compound, system, theory, remark, result
gaseous Mn(MeCp)(CO), name: carbonyl(methylcyclopentadienyl)manganese, r2SCAN-D4//ωB97X-D3(BJ), not checked against measurements, ionization energy without geometry relaxation 6.53 eV; vertical first electron affinity 0.56 eV; AEA 0.86 eV; vertical photodetachment energy of the anion 1.07 eV
gaseous SnH3Ph, name: trihydrido(phenyl)tin, r2SCAN-D4//ωB97X-D3(BJ), not checked against measurements, ionization energy without geometry relaxation 8.95 eV; adiabatic IE 8.64 eV
gaseous CrO(OH), name: hydroxooxochromium, ωB97M-V//ωB97X-D3(BJ), not checked against measurements; the double hybrid and the other functionals disagree; spin-contaminated, ionization energy without geometry relaxation 8.94 eV
gaseous GaCl2(PH3), name: dichloro(phosphine)gallium, B2GP-PLYP-D3(BJ)//ωB97X-D3(BJ), not checked against measurements, ionization energy without geometry relaxation 7.93 eV; adiabatic IE 6.64 eV; vertical first electron affinity 1.61 eV; adiabatic electron affinity EA_ad (anion fragments into a weakly bound complex) 2.67 eV; vertical detachment energy of the anion (weakly bound fragments) 3.59 eV
gaseous GaMe(NEt2), name: (diethylamido)(methyl)gallium, PBE0-D3(BJ)//ωB97X-D3(BJ), not checked against measurements, ionization energy without geometry relaxation 7.04 eV; adiabatic IE 5.65 eV; vertical first electron affinity 0.63 eV; AEA 1.19 eV; vertical photodetachment energy of the anion 1.52 eV
gaseous NHMe, name: methylaminyl radical, B2GP-PLYP-D3(BJ)//ωB97X-D3(BJ), not checked against measurements, ionization energy without geometry relaxation 10.52 eV; adiabatic ionization energy (rearranged cation) 5.96 eV; vertical first electron affinity 0.23 eV; vertical photodetachment energy of the anion 0.41 eV
gaseous TiFCl2, name: dichlorofluorotitanium, ωB97M-V//ωB97X-D3(BJ), -, ionization energy without geometry relaxation 9.59 eV
gaseous PH2, name: phosphorus dihydride, r2SCAN-D4//ωB97X-D3(BJ), not checked against measurements, ionization energy without geometry relaxation 10.16 eV; adiabatic IE 10.16 eV; vertical first electron affinity 1.11 eV; AEA 1.12 eV; vertical photodetachment energy of the anion 1.11 eV
gaseous InMe2(dmp), name: (3-dimethylaminopropyl)dimethylindium (DADI), PBE0-D3(BJ)//ωB97X-D3(BJ), not checked against measurements, ionization energy without geometry relaxation 7.80 eV; adiabatic IE 6.88 eV
gaseous Hf(MeCp)2, name: bis(methylcyclopentadienyl)hafnium, ωB97M-V//ωB97X-D3(BJ), not checked against measurements; a ground state's spin is unsure, ionization energy without geometry relaxation 5.22 eV; adiabatic IE 5.05 eV; vertical first electron affinity 0.03 eV
gaseous RhH(OAc)2, name: bis(acetato)hydridorhodium, r2SCAN-D4//ωB97X-D3(BJ), not checked against measurements, ionization energy without geometry relaxation 8.66 eV; adiabatic IE 8.44 eV; vertical first electron affinity 0.17 eV; AEA 1.41 eV; vertical photodetachment energy of the anion 3.12 eV
gaseous TaCl4(NEt2), name: tetrachloro(diethylamido)tantalum, B2GP-PLYP-D3(BJ)//ωB97X-D3(BJ), not checked against measurements, ionization energy without geometry relaxation 9.61 eV; vertical first electron affinity 1.53 eV; AEA 1.84 eV; vertical photodetachment energy of the anion 2.19 eV